As2Ge2Te5 (space group P-3m1), uniaxial [11-20] strain of +3% by GLLB-SC (remark: doubtful: the k-points may have missed a band edge, or a crossing of bands) → hole mass (harmonic mean over directions) 0.062 m_e
yttrium orthotantalate (YTaO4) (space group P-4m2) by DFT (PBE) → hole mass (harmonic mean over directions) 1.349 m_e
MgLa2TiO6 (space group P21/c), at 6 GPa by vdW-DF2 → hole mass (harmonic mean over directions) 1.211 m_e
AlGa4In3Se8 (space group P3m1), uniaxial [1-100] strain of +2% by PBE+D3(BJ) → hole mass (harmonic mean over directions) 0.169 m_e, energy relative to the unstrained cell 2.171 meV/atom, uniaxial stress, positive in tension 1.384 GPa
AlGaN2 (space group Pmn21) by WC → hole mass (harmonic mean over directions) 0.578 m_e
GeN4Si2 (space group P21/m), uniaxial [010] strain of +1% by GFN1-xTB (tight binding) → hole mass (harmonic mean over directions) 2.089 m_e, energy relative to the unstrained cell 1.072 meV/atom, uniaxial stress, positive in tension 2.972 GPa
aluminium nitride (AlN) (space group P63/mmc) by WC → hole mass (harmonic mean over directions) 1.922 m_e
AlGa2O6Sc (space group Cm) by DFT (PBEsol) (remark: doubtful) → hole mass (harmonic mean over directions) 3.362 m_e
Ga3InN4 (space group Amm2), (010)-plane biaxial strain: -1.5% by GLLB-SC → hole mass (harmonic mean over directions) 0.366 m_e
hexagonal boron nitride, +3% uniaxial deformation along [0001], cell otherwise fixed by optB88-vdW (remark: doubtful) → hole mass (harmonic mean over directions) 1.037 m_e
GeBi2Te4, sheet, -1% uniaxial strain along a shortest lattice vector by DFT (PBEsol) (remark: doubtful) → hole mass (harmonic mean over directions) 0.382 m_e
RbLiBa2Cl6 (space group P4/mmm), at 3 GPa by RPBE (remark: doubtful) → hole mass (harmonic mean over directions) 4.591 m_e
hafnium zirconate (HfZrO4) (space group P21/m) by DFT (PBE) (remark: doubtful) → hole mass (harmonic mean over directions) 1.707 m_e
GeN8Si2SnZn4 (space group P1), uniaxial [100] strain of -3% by DFT (PBE) → hole mass (harmonic mean over directions) 0.715 m_e, energy relative to the unstrained cell 10.19 meV/atom, uniaxial stress, positive in tension -9.094 GPa
SnBiSbS4 (space group R3m) by rSCAN → hole mass (harmonic mean over directions) 0.341 m_e
LiNaS2 (space group P3m1), (0001)-plane biaxial strain: +1.5% by WC → hole mass (harmonic mean over directions) 1.345 m_e
cubic strontium titanium trioxide by DFT (PBE) (remark: doubtful) → hole mass (harmonic mean over directions) 1.177 m_e
InN3ScY (space group P3m1) by DFT (LDA) (remark: doubtful) → hole mass (harmonic mean over directions) 0.419 m_e
Au3S2TaTe2 (space group Cmm2), (010) plane strained biaxially by -2.4%, remaining dimensions unchanged by DFT (LDA) → hole mass (harmonic mean over directions) 0.244 m_e, energy relative to the unstrained cell 11.14 meV/atom, mean in-plane stress, positive in tension -2.951 GPa
P2Pb2S7 (space group C2), uniaxial [001] strain of -1% by DFT (PBE) (remark: doubtful: it relaxed to a cell whose proportions differ from the given one's by over 8%) → hole mass (harmonic mean over directions) 1.038 m_e, energy relative to the unstrained cell 0.155 meV/atom, uniaxial stress, positive in tension -0.206 GPa
BN2Sc (space group P3m1) by WC → hole mass (harmonic mean over directions) 1.005 m_e
AlInN6Sc4 (space group C2) by DFT (LDA) → hole mass (harmonic mean over directions) 0.535 m_e
CdMg3O6Zn2 (space group Cm), (001)-plane biaxial strain: +1% by DFT (PBEsol) (remark: doubtful) → hole mass (harmonic mean over directions) 0.965 m_e
Al2InN4Sc (space group I-4) by DFT (PBE) (remark: doubtful) → hole mass (harmonic mean over directions) 1.965 m_e